Computed values

Hf2 N4 Zr1 in Cmcm by r2SCAN -> lattice thermal conductivity along the a axis at room temperature from the Boltzmann transport equation with r2SCAN 19.88 W/(m·K), lattice thermal conductivity along the b axis at room temperature (BTE, r2SCAN) 9.94 W/(m·K), c-axis κ_lat at room temperature from first-principles Boltzmann transport (r²SCAN) 8.42 W/(m·K), phonon mean-free-path at a normalised accumulated thermal conductivity of 0.5 at room temperature (Peierls–Boltzmann equation, r²SCAN) 18.7 nm, average lattice thermal conductivity κ_L at room temperature without isotope scattering (Boltzmann transport equation, r2SCAN) 12.90 W/(m·K), τ_4ph⁻¹/τ_tot⁻¹ for heat-carrying modes (r2SCAN-BTE, T = 300 K) 10.2 %
Ag2 Ca1 S4 Sn1 in P-42m by AMSET without the carriers' screening of phonons (r2SCAN's bands fitted to HSE06's, with spin-orbit coupling) -> n-type carrier mobility at 600 K computed with AMSET 46 cm²/Vs, n-type PF_max at 600 K calculated with AMSET 4.0 μW/(cm K²), AMSET thermopower at n = 10¹⁹ cm⁻³ and T = 600 K -231 uV/K, zT_max (n-type, 600 K, assumed κ_lat) 0.19, electron drift mobility along the second-best axis at T = 600 K from AMSET 45 cm²/Vs, polar optical phonon scattering rate of electrons in the pure crystal at 600 K 113.4 per ps
rhombohedral bismuth(III) telluride in R-3m by r2SCAN+rVV10 -> lattice thermal conductivity along the a axis at room temperature from the Boltzmann transport equation with r2SCAN 2.20 W/(m·K), lattice thermal conductivity along the b axis at room temperature (BTE, r2SCAN) 2.20 W/(m·K), c-axis κ_lat at room temperature from first-principles Boltzmann transport (r²SCAN) 0.74 W/(m·K), phonon mean-free-path at a normalised accumulated thermal conductivity of 0.5 at room temperature (Peierls–Boltzmann equation, r²SCAN) 23.4 nm, average lattice thermal conductivity κ_L at room temperature without isotope scattering (Boltzmann transport equation, r2SCAN) 1.73 W/(m·K), τ_4ph⁻¹/τ_tot⁻¹ for heat-carrying modes (r2SCAN-BTE, T = 300 K) 9.0 %; vs experiment: thermal conductivity = 0.015 W/(cm K) (in the basal plane, 298 K), thermal conductivity = 0.7 W/(m K) (rhombohedral, along c, approximate value)
Al3 Zr2 in Fdd2 by isotropic Eliashberg theory in r2SCAN -> superconducting transition temperature from isotropic Eliashberg theory 0.0 K
ordered Cd0.75Zn0.25Se in P-43m, temperature: 300, mass of: Zn, mass: 112.4 by Boltzmann equation in r2SCAN+rVV10, with Zn's mass set to 112.4 -> average lattice thermal conductivity at room temperature (BTE, r2SCAN) with the atomic mass of one element changed 6.05 W/(m·K), maximum directional κ_L at room temperature from the r2SCAN phonon Boltzmann transport equation with one element's mass modified 6.05 W/(m·K), lattice thermal conductivity along the least conductive direction at room temperature (BTE, r2SCAN, one element's atomic mass modified) 6.05 W/(m·K), κ_L,max/κ_L,min at room temperature (r²SCAN, BTE, mass of one element modified) 1.00, isotopically pure average lattice thermal conductivity at room temperature (r2SCAN, BTE, one element's mass changed) 6.17 W/(m·K), mean relative phonon linewidth at room temperature (BTE, r2SCAN, one element's mass changed) 2.51 %
MgHfO3 (magnesium hafnate) in R3c by G0W0 from r2SCAN -> offset of the lowest direct bandgap above the fundamental bandgap in one-shot GW before excitonic corrections 0.02 eV
MgMn2(PO4)2 in P-1, (001) surface by r2SCAN+U -> surface energy per unit area 0.49 J/m^2
Ag3 In2 in P-3m1 by r2SCAN -> E_f -0.04 eV per atom
MgHg2CdTe4 in I-42m, temperature: 300, mass of: Hg, mass: 112.4 by Boltzmann equation in PET-MAD, on a structure that the potential relaxed and DFT didn't, with Hg's mass set to 112.4 -> average lattice thermal conductivity at room temperature from the Boltzmann transport equation (machine-learned potential, mass of one element changed) 1.82 W/(m·K), directionally averaged lattice thermal conductivity of the isotopically pure crystal at room temperature from the Boltzmann transport equation using a machine-learned interatomic potential, with a modified mass for one element 1.84 W/(m·K), phonon ⟨Γ/ω⟩ at room temperature (MLIP, BTE, modified mass for one element) 3.54 %, coherence fraction κ_C/κ_L at room temperature (MLIP, BTE, one element's mass changed) 4.89 %, 4ph share of the total scattering rate of heat-carrying phonons at room temperature (phonon BTE with an ML potential, mass substitution on one element) 30.6 %, mean free path Λ_50 at which the normalized cumulative κ_lat reaches 0.5 (BTE with an ML potential, one element's mass modified, T = 300 K) 103.4 nm
Al2 Ge1 S1 in I-42d by r2SCAN -> highest principal lattice thermal conductivity (LTC) at room temperature from an r2SCAN phonon BTE calculation 17.42 W/(m·K), relative increase in r²SCAN κ_lat at room temperature on removing phonon-isotope scattering 4.52 %
Gd2 Mg1 O4 in Pnma by r2SCAN -> largest atomic magnetic moment 6.85 μ_B, μ_0M 0.00 T, energy by which FM order is favored over the best competing order -4 meV per magnetic atom
orthorhombic nickel monosilicide in Pnma by r2SCAN -> electrical resistivity at 300 K 9.3 uOhm cm; vs experiment: resistivity = 14 μΩ cm
In4 Sb1 Te3 in I4/mmm, (105) face by r2SCAN+rVV10 -> surface energy per unit area 0.53 J/m^2
defect chalcopyrite HgGa2Te4 in I-4 by r2SCANh -> static ε_r 13.2
Lu2 O5 Ti1 in Ama2, temperature: 300, mass of: Lu, mass: 27.0 by Boltzmann equation in the hybrid HSE06, with Lu's mass set to 27 -> direction-averaged lattice thermal conductivity κ_lat at room temperature from the HSE06 phonon BTE with one element's atomic mass altered 6.37 W/(m·K), phonon thermal conductivity κ_ph in the best heat-conducting direction at room temperature from HSE06 Boltzmann transport, with the mass of one atomic species altered 8.00 W/(m·K), smallest eigenvalue of κ_lat (HSE06, phonon BTE, T = 300 K, one element's mass altered) 5.43 W/(m·K), κ_L,max/κ_L,min at room temperature (HSE06 phonon BTE, mass of one element altered) 1.47, isotopically pure κ_lat at room temperature (orientational average, phonon BTE, HSE06, mass substitution on one element) 6.38 W/(m·K), HSE06-BTE average phonon linewidth normalized by frequency at room temperature with mass substitution on one element 3.15 %
Ga4GeSb2Se in I-42m by r2SCAN+rVV10 -> volume 26.0 Å3/atom